{"compound": "tetragonal LaOCl (100) surface", "space_group": "P4/nmm, tetragonal", "system": "film thickness 4.1 Å", "method": "GGA-PBEsol", "surface energy [J/m²]": 0.52}
{"compound": "WMoN₂ (100) surface", "space_group": "Imm2, orthorhombic", "system": "film thickness 5.7 Å", "method": "GGA-PBEsol", "surface energy [J/m²]": 2.13}
{"compound": "Au₄Cu (10-11) surface", "space_group": "R-3m, rhombohedral", "system": "film thickness 7.6 Å", "method": "SevenNet-l3i5 (machine-learned potential)", "surface energy [J/m²]": 0.91, "experiment": "Cu0.2Au0.8 (alloy): mean surface energy 1.14 J/m² (1123 K)"}
{"compound": "Ag₂S (100) surface", "space_group": "Cmcm, orthorhombic", "system": "film thickness 4.6 Å", "method": "GGA-PBE", "surface energy [J/m²]": 0.14}
{"compound": "CdZnSSe (11-20) surface", "space_group": "P3m1, trigonal", "system": "film thickness 4.1 Å", "method": "PET-OMat-S (machine-learned potential)", "surface energy [J/m²]": 0.16}
{"compound": "HfSiO4", "space_group": "Cmmm", "system": "(010) surface, 13.1 Å film", "method": "r²SCAN", "surface energy [J/m²]": 1.43}
{"compound": "CoWP (001) surface", "space_group": "Pnma, orthorhombic", "system": "film thickness 13.4 Å", "method": "GGA-PBE", "remark": "doubtful: it includes the strain energy of another functional's geometry", "surface energy [J/m²]": 2.43}
{"compound": "monoclinic AlNbO4", "space_group": "C2/m", "system": "(100) surface, 17.4 Å film", "method": "GGA-PBEsol", "surface energy [J/m²]": 1.49}
{"compound": "wurtzite GaN", "space_group": "P63mc", "system": "(10-10) surface, 11.2 Å film", "method": "GGA-PBE", "surface energy [J/m²]": 1.56}
{"compound": "tetragonal SrTiO₃ (100) surface", "space_group": "I4/mcm, tetragonal", "system": "film thickness 11.0 Å", "method": "rigid-ion Morse (force field)", "remark": "doubtful", "surface energy [J/m²]": 1.66}
{"compound": "InAlN₂ (010) surface", "space_group": "Pna2₁, orthorhombic", "system": "film thickness 10.0 Å", "method": "GGA-PBE", "remark": "doubtful: it includes the strain energy of another functional's geometry", "surface energy [J/m²]": 1.72}
{"compound": "C54 TiSi₂ (001) surface", "space_group": "Fddd, orthorhombic", "system": "film thickness 12.8 Å", "method": "GGA-PBEsol", "surface energy [J/m²]": 2.13}
{"compound": "alpha-Zr", "space_group": "P63/mmc", "system": "(10-10) surface, 13.8 Å film", "method": "MEAM (force field)", "surface energy [J/m²]": 2.16, "experiment": "Zr (α (hcp), P63/mmc): mean surface energy 1.9 J/m²"}
{"compound": "bcc W (111) surface", "system": "film thickness 5.5 Å", "method": "EAM (force field)", "surface energy [J/m²]": 3.32, "experiment": "W (bcc, Im-3m): mean surface energy 2.8 J/m²"}
{"compound": "Ag₂Ni₃Sn₂ (010) surface", "space_group": "Cm, monoclinic", "system": "film thickness 6.0 Å", "method": "r²SCAN", "surface energy [J/m²]": 1.12}
{"compound": "wolframite-type ScTaO₄ (001) surface", "system": "film thickness 5.1 Å", "method": "GGA-PBE", "surface energy [J/m²]": 1.15}